Relaxed structures from a DFT study of OH on Se's site in free-standing monolayer SnSe (puckered)

They can include metastable forms and reference structures, such as a clean host or a free molecule. Learned potentials proposed many of the starting structures, and made any amorphous part.

A slab (HOSe49Sn50, net moment 1 μB), relaxed in rev-vdW-DF2:
101
Lattice="21.3365 0 0 0 21.9672 0 0 0 19" pbc="T T F"
Sn 17.032 0.058 8.024
Sn 21.252 0.109 7.978
Sn 12.791 0.09 8.119
Se 19.18 2.567 8.124
Sn 0.016 4.483 8.095
Sn 12.809 4.49 8.128
Sn 17.048 4.503 8.092
Sn 0.007 8.879 8.141
Sn 17.08 8.874 8.144
Sn 17.061 13.258 8.143
Sn 0.016 17.638 8.111
Sn 12.779 17.642 8.143
Sn 17.071 17.64 8.105
Se 19.179 20.081 8.123
Sn 4.272 0.115 8.158
Sn 8.543 0.089 8.153
Se 14.929 2.533 8.196
Sn 4.294 4.495 8.183
Sn 8.545 4.499 8.158
Se 19.21 6.934 8.232
Sn 4.267 8.875 8.174
Sn 8.56 8.887 8.183
Sn 12.792 8.887 8.164
Sn 0.011 13.26 8.154
Sn 4.284 13.268 8.176
Sn 8.511 13.275 8.19
Sn 12.81 13.27 8.171
Se 19.208 15.717 8.239
Sn 4.25 17.693 8.2
Sn 8.531 17.673 8.179
Se 14.913 20.101 8.207
Se 2.112 2.502 8.271
Se 6.409 2.548 8.271
Se 10.667 2.549 8.256
Se 2.136 6.932 8.262
Se 6.379 6.905 8.285
Se 10.672 6.922 8.264
Se 14.93 6.943 8.268
Se 2.143 11.328 8.275
Se 6.401 11.309 8.292
Se 10.63 11.313 8.301
Se 14.926 11.32 8.26
Se 19.202 11.324 8.257
Se 2.152 15.709 8.268
Se 10.645 15.713 8.279
Se 14.914 15.692 8.262
Se 6.36 15.757 8.314
Se 6.395 20.122 8.288
Se 10.662 20.101 8.258
Se 2.065 20.208 8.318
O 20.766 0.37 10.122
Se 17.088 0.323 10.735
H 0.223 0.388 10.705
Se 12.821 0.344 10.832
Sn 19.325 2.115 10.789
Se 12.831 4.717 10.846
Se 17.115 4.675 10.81
Se 21.329 4.721 10.807
Se 0.006 17.909 10.819
Se 17.118 17.964 10.811
Sn 19.226 19.913 10.846
Se 8.556 0.339 10.865
Se 4.313 0.373 10.874
Sn 14.975 2.288 10.908
Se 4.17 4.629 10.921
Se 8.548 4.75 10.876
Sn 19.222 6.654 10.944
Se 4.254 9.123 10.887
Se 8.505 9.076 10.905
Se 12.799 9.13 10.879
Se 17.073 9.123 10.856
Se 21.332 9.119 10.858
Se 4.266 13.515 10.892
Se 8.502 13.55 10.902
Se 12.797 13.518 10.885
Se 17.067 13.518 10.858
Se 21.329 13.531 10.864
Se 8.535 17.926 10.894
Se 12.813 17.915 10.854
Se 4.187 18.009 10.921
Sn 14.946 19.858 10.923
Sn 6.454 2.293 10.987
Sn 10.71 2.279 10.965
Sn 2.291 2.375 10.963
Sn 14.993 6.632 10.971
Sn 2.084 6.677 10.973
Sn 6.441 6.683 10.982
Sn 10.706 6.669 10.977
Sn 10.671 11.041 11.003
Sn 2.132 11.071 10.987
Sn 6.378 11.059 11.004
Sn 14.952 11.065 10.974
Sn 19.205 11.069 10.969
Sn 2.124 15.476 10.982
Sn 6.379 15.472 11.022
Sn 10.66 15.463 10.991
Sn 14.939 15.455 10.972
Sn 19.203 15.474 10.955
Sn 2.091 19.897 11.006
Sn 6.428 19.888 10.998
Sn 10.687 19.858 10.975

A slab (HOSe49Sn50, charge -1), relaxed in rev-vdW-DF2:
101
Lattice="21.3365 0 0 0 21.9672 0 0 0 19" pbc="T T F"
Sn 0 4.54 7.828
Se 2.176 2.622 7.923
Se 19.16 2.621 7.92
Sn 0.001 0.223 7.979
Sn 4.312 4.492 7.964
Sn 17.026 4.492 7.963
Se 2.147 6.973 8.035
Se 19.189 6.974 8.035
Sn 0 8.91 7.981
Sn 4.302 8.893 8.004
Sn 8.567 8.868 8.031
Sn 12.77 8.868 8.031
Sn 17.035 8.893 8.004
Sn 4.207 0.029 8.096
Sn 17.131 0.03 8.097
Sn 8.51 0.069 8.109
Sn 12.827 0.069 8.11
Se 6.384 2.494 8.145
Se 14.953 2.494 8.146
Sn 8.526 4.434 8.051
Sn 12.812 4.434 8.052
Se 6.422 6.944 8.119
Se 10.669 6.901 8.126
Se 14.915 6.944 8.119
Se 2.144 11.344 8.127
Se 6.41 11.339 8.121
Se 10.669 11.321 8.124
Se 14.928 11.34 8.121
Se 19.193 11.344 8.128
Sn 0 13.292 8.085
Sn 4.288 13.285 8.059
Sn 8.541 13.286 8.061
Sn 12.797 13.286 8.061
Sn 17.049 13.285 8.06
Sn 8.531 17.682 8.112
Sn 12.807 17.682 8.112
Se 10.669 2.505 8.163
Se 2.128 15.712 8.234
Se 6.391 15.734 8.167
Se 14.946 15.734 8.168
Se 19.21 15.713 8.234
Se 10.669 15.751 8.176
Sn 0.001 17.667 8.172
Sn 4.25 17.682 8.165
Sn 17.088 17.682 8.166
Se 6.373 20.097 8.212
Se 10.669 20.107 8.2
Se 14.964 20.098 8.212
Se 1.993 20.18 8.468
Se 19.344 20.181 8.468
O 0 1.054 9.942
Sn 1.78 2.164 10.588
Sn 19.557 2.167 10.585
Se -0.001 4.776 10.552
Se 4.239 4.718 10.673
Se 8.526 4.726 10.749
Se 12.81 4.726 10.75
Se 17.097 4.72 10.673
Sn 2.159 6.681 10.741
Sn 19.179 6.682 10.741
Se 0 9.129 10.696
Se 4.276 9.118 10.717
Se 8.548 9.12 10.733
Se 12.789 9.121 10.733
Se 17.061 9.119 10.717
Se 8.52 0.346 10.808
Se 12.817 0.346 10.809
Se 4.188 0.359 10.766
Se 17.15 0.361 10.766
Sn 6.375 6.647 10.829
Sn 14.961 6.648 10.829
Sn 10.668 6.652 10.842
Sn 2.133 11.058 10.833
Sn 6.431 11.055 10.831
Sn 10.669 11.102 10.844
Sn 14.907 11.056 10.831
Sn 19.205 11.058 10.833
Se 0 13.483 10.801
Se 4.302 13.487 10.773
Se 8.548 13.505 10.758
Se 12.79 13.506 10.758
Se 17.036 13.489 10.774
Se 8.523 17.931 10.821
Se 12.815 17.931 10.822
Sn 6.298 2.258 10.864
Sn 10.668 2.264 10.883
Sn 15.039 2.259 10.865
Sn 2.184 15.399 10.936
Sn 10.669 15.428 10.883
Sn 19.155 15.401 10.936
Sn 6.359 15.539 10.891
Sn 14.981 15.541 10.892
Se 0.001 17.738 10.914
Se 4.309 17.822 10.855
Se 17.029 17.822 10.855
Sn 6.33 19.835 10.928
Sn 15.009 19.836 10.929
Sn 10.669 19.877 10.911
Sn 1.818 19.884 11.157
Sn 19.526 19.887 11.157
H 0.004 20.764 11.172

A slab (HOSe49Sn50, charge -2, net moment 1 μB), relaxed in r2SCAN+rVV10:
101
Lattice="20.8404 0 0 0 22.4615 0 0 0 19" pbc="T T F"
Se 18.712 2.824 7.547
Sn 12.545 4.45 7.531
Sn 4.174 4.542 7.526
Sn 8.322 4.473 7.548
Sn 0.044 4.586 7.458
Sn 16.637 4.6 7.457
Sn 8.369 9.06 7.546
Sn 4.202 9.046 7.578
Sn 0.007 9.068 7.586
Sn 12.488 9.089 7.562
Sn 16.654 9.091 7.565
Sn 8.314 -0.002 7.679
Sn 8.329 13.526 7.66
Sn 0.015 13.574 7.733
Sn 4.181 13.559 7.706
Sn 12.515 13.595 7.662
Sn 16.673 13.602 7.706
Sn 12.512 17.927 7.721
Sn 8.308 18.003 7.741
Sn 16.835 22.276 7.74
Sn 12.553 22.452 7.671
Se 6.252 2.628 7.836
Se 10.434 2.612 7.817
Se 14.626 2.606 7.79
Se 2.111 2.73 7.805
Se 2.093 7.203 7.795
Se 6.276 7.187 7.778
Se 10.447 7.179 7.756
Se 14.57 7.237 7.783
Se 18.744 7.219 7.765
Se 10.381 11.649 7.841
Sn 16.79 18.092 7.813
Sn 4.054 22.37 7.776
Se 2.095 11.685 7.905
Se 6.241 11.658 7.886
Se 14.6 11.713 7.872
Se 18.766 11.705 7.903
Sn 0.03 18.043 7.873
Sn 4.092 18.096 7.852
Se 10.425 20.618 7.934
Se 14.51 16.03 7.97
Se 10.386 16.115 7.975
Se 6.227 16.163 7.981
Se 6.238 20.578 7.995
Se 14.616 20.558 7.964
Se 2.108 16.12 8.075
Se 18.794 16.125 8.052
Se 2.023 20.543 8.236
Se 18.696 20.303 8.252
Sn 0.122 0.362 8.989
Sn 18.878 2.191 10.149
Se 16.682 4.907 10.132
Se 20.821 4.918 10.128
Se 4.192 4.925 10.171
Se 8.363 4.928 10.186
Se 12.528 4.912 10.171
Se 4.177 9.368 10.247
Se 8.349 9.355 10.207
Se 12.5 9.413 10.227
Se 16.661 9.409 10.232
Se 8.348 0.448 10.32
Se 12.532 0.437 10.31
Se 16.71 0.434 10.335
Se 0 9.392 10.255
Se 8.317 13.833 10.331
Se 12.42 13.761 10.329
Se 4.23 0.434 10.383
Sn 2.086 6.728 10.446
Sn 6.253 6.786 10.44
Sn 10.441 6.793 10.412
Sn 14.62 6.771 10.431
Sn 18.764 6.754 10.418
Se 0.018 13.842 10.412
Se 4.21 13.832 10.38
Se 16.659 13.864 10.382
Se 8.355 18.39 10.401
Se 12.468 18.368 10.382
Sn 2.008 2.118 10.47
Sn 6.238 2.327 10.516
Sn 10.445 2.303 10.493
Sn 14.651 2.304 10.466
Sn 2.099 11.229 10.547
Sn 6.287 11.203 10.534
Sn 18.75 11.248 10.544
Sn 10.434 11.302 10.498
Sn 14.57 11.279 10.52
Se 16.492 18.106 10.474
Se 4.224 18.295 10.52
Sn 10.413 15.647 10.623
Sn 6.248 15.752 10.625
Sn 14.605 15.793 10.625
Se 0.041 18.213 10.575
Sn 14.599 20.146 10.625
Sn 10.423 20.273 10.593
Sn 2.124 15.688 10.714
Sn 18.753 15.705 10.694
Sn 6.252 20.225 10.661
O 20.667 21.474 10.784
Sn 18.833 20.109 10.901
Sn 2.039 20.18 10.872
H 20.694 22.071 11.543

A slab (HOSe49Sn50, charge -2, net moment 1 μB), relaxed in rev-vdW-DF2:
101
Lattice="21.3365 0 0 0 21.9672 0 0 0 19" pbc="T T F"
Sn -0.001 4.565 7.826
Sn 4.29 4.489 7.918
Sn 17.051 4.489 7.921
Sn 0.001 8.916 7.933
Sn 8.568 8.866 7.948
Sn 12.778 8.869 7.95
Sn 8.511 0.054 8.045
Sn 12.832 0.056 8.047
Se 2.142 2.565 7.966
Se 19.193 2.562 7.971
Sn 8.521 4.428 7.991
Sn 12.823 4.426 7.994
Se 2.128 6.918 7.973
Se 6.423 6.922 8.038
Se 10.672 6.875 8.045
Se 14.915 6.92 8.04
Se 19.205 6.921 7.974
Sn 4.309 8.904 7.954
Sn 17.029 8.906 7.955
Se 2.139 11.307 8.042
Se 6.385 11.293 8.037
Se 10.668 11.324 8.046
Se 14.952 11.298 8.038
Se 19.197 11.306 8.043
Sn 0 13.297 8.003
Sn 4.272 13.29 7.995
Sn 8.539 13.293 8.006
Sn 12.805 13.296 8.006
Sn 17.07 13.295 7.997
Sn 4.186 0.059 8.071
Sn 17.154 0.058 8.075
Se 6.39 2.479 8.077
Se 10.669 2.48 8.09
Se 14.951 2.476 8.081
Se 2.125 15.675 8.107
Se 6.397 15.7 8.098
Se 10.667 15.689 8.095
Se 14.938 15.696 8.099
Se 19.212 15.677 8.107
Sn 0.003 17.686 8.067
Sn 4.216 17.706 8.073
Sn 8.508 17.663 8.061
Sn 12.834 17.663 8.061
Sn 17.125 17.71 8.075
Se 6.377 20.068 8.13
Se 10.67 20.088 8.126
Se 14.957 20.065 8.13
Se 19.218 20.048 8.243
Se 2.117 20.054 8.242
Sn 0.003 0.238 8.49
Sn 1.802 2.302 10.622
Sn 19.548 2.305 10.624
Se -0.002 4.71 10.553
Se 4.27 4.729 10.618
Se 17.069 4.729 10.621
Se 0.001 9.118 10.642
Se 8.549 9.097 10.646
Se 12.789 9.099 10.648
O 21.333 21.116 10.628
Se 8.518 0.311 10.746
Se 12.818 0.313 10.748
Se 8.541 4.691 10.69
Se 12.796 4.69 10.692
Sn 2.212 6.715 10.672
Sn 6.407 6.657 10.75
Sn 19.133 6.712 10.672
Se 4.263 9.074 10.667
Se 17.071 9.078 10.668
Sn 2.143 11.061 10.747
Sn 6.467 11.071 10.74
Sn 14.876 11.072 10.741
Sn 19.199 11.06 10.748
Se 0 13.467 10.716
Se 4.287 13.466 10.705
Se 8.541 13.453 10.709
Se 12.79 13.455 10.709
Se 17.053 13.469 10.707
Se 4.197 0.335 10.752
Se 17.139 0.328 10.756
Sn 15.012 2.247 10.794
Sn 6.332 2.252 10.791
Sn 10.668 2.282 10.802
Sn 10.671 6.665 10.756
Sn 14.934 6.655 10.752
Sn 10.671 11.114 10.759
Sn 2.168 15.421 10.811
Sn 19.177 15.422 10.811
Sn 6.38 15.514 10.807
Sn 10.668 15.457 10.799
Sn 14.962 15.515 10.808
Se 0.004 17.778 10.784
Se 4.309 17.795 10.776
Se 17.022 17.793 10.778
Se 8.53 17.884 10.767
Se 12.803 17.88 10.768
Sn 6.341 19.869 10.839
Sn 10.67 19.86 10.832
Sn 14.996 19.867 10.84
Sn 19.324 19.848 10.941
Sn 2.023 19.852 10.94
H 21.328 21.932 11.174
